HfNb2C3 (space group P-3m1) by DFT (r2SCAN) => shortest Nb–C bond length 2.24 Å, shortest Hf–C bond length 2.29 Å
orthorhombic CuBSe₂ (space group Pna2₁), Cu vacancy, in the growth regime where the defect forms most readily by r²SCAN with HSE06 band edges => midgap formation energy -0.91 eV
orthorhombic SmAsS (space group Pnma), (001) face, terminated by As over SmS by DFT (r2SCAN) => direction-averaged surface stress (tensile positive) 0.3 N/m
α-aluminium oxide (space group R3̄c), Ti-C pair (Ti_Al–C_Al) by hybrid DFT (HSE06) (remark: C_Al–Ti_Al(-1) has rearranged away from the named sites) => metastable (-2/-1) level relative to the valence band maximum 6.22 eV, metastable (-2/-1) level's depth below the conduction band minimum 1.89 eV
trigonal ordered CdSe₀.₅S₀.₅ (space group P3m1), F substitutional on Se by hybrid DFT (HSE06) => (0/+1) level relative to the valence band maximum 1.71 eV, (0/+1) level's depth below the conduction band minimum 0.02 eV
Y2MgGe2 (space group P4/mbm), (001) surface, ending in MgGe2 over 2 Y by DFT (r2SCAN) => E_vac − EF 4.27 eV
ordered inverse spinel dizinc stannate (space group P4₁22), Cl substitutional on O, defect on 8d at 0.01, 0.26, 0.76, under the growth conditions where it forms most easily by r²SCAN with HSE06 band edges => defect formation energy of the +1 charge state for EF at the valence band edge -1.51 eV, defect formation energy of the 0 charge state for EF at the valence band edge 1.72 eV
Pd2In (space group Pnma), (210) surface, ending in PdIn over Pd by DFT (r2SCAN) => surface formation energy 1.20 J m-2
MgCdTe2 (space group Cm), F on Te's site, site 2a at 0.07 0 0.69, in the growth that favours it most by r²SCAN+rVV10 with HSE06 band edges => defect formation energy of the +1 charge state for EF at the valence band edge 0.52 eV, defect formation energy of the -1 charge state for EF at the valence band edge 3.62 eV, defect formation energy of the -2 charge state for EF at the valence band edge 6.25 eV, defect formation energy of the -3 charge state for EF at the valence band edge 9.14 eV
RbSmO2 (space group R-3m), O vacancy, in the growth that favours it most by r²SCAN with HSE06 band edges (remark: further charges may be stable) => midgap formation energy 0.72 eV
trigonal Sr₃Ga₃SbSi₂O₁₄ (space group P321), Li substitutional on Sr by r²SCAN with HSE06 band edges (remark: further charges may be stable) => zero-phonon transition energy for electron capture by the q = 0 defect 3.57 eV, relaxation energy for electron capture in charge state 0 1.42 eV, mean phonon energy Eph for capture of an electron by the 0 charge state 71 meV, HR factor S, lower limit (e⁻ capture, charge state 0) 20.0, classical nonradiative multiphonon (NMP) barrier for electron capture in charge state 0 0.81 eV, Eem (radiative e⁻ capture, initial charge 0) 2.14 eV
epsilon-bismuth trioxide, Eu substitutional on Bi by r²SCAN with HSE06 band edges => photoluminescence linewidth at 300 K for recombination of a valence-band hole with the defect in charge state -1 0.43 eV
tetragonal Zr₃P (space group P4₂/n), (110) face, terminated by 2 Zr over ZrP by DFT (r2SCAN) => out-of-plane displacement of outer zirconium atoms (positive away from the slab centre) -0.18 Å
bixbyite In2O3 (space group Ia-3), F on O's site next to Mg on In's site by hybrid DFT (HSE06) => binding energy Eb ((F_O-Mg_In)[+1] from F_O[+1] + Mg_In[0], positive if bound) 0.28 eV, binding energy Eb ((F_O-Mg_In)[0] from F_O[+1] + Mg_In[-1], positive if bound) 0.68 eV
Tb2Cu2In (space group P4/mbm), (201) surface, ending in Cu over Tb by DFT (r2SCAN) => direction-averaged surface stress (tensile positive) 0.8 N/m
tetragonal Cu₂GaBS₄ (space group I4̄), Mg substitutional on Cu, growth environment most conducive to this defect, lattice site 2c (0, 0.5, 0.25) by r²SCAN with HSE06 band edges => midgap formation energy 1.56 eV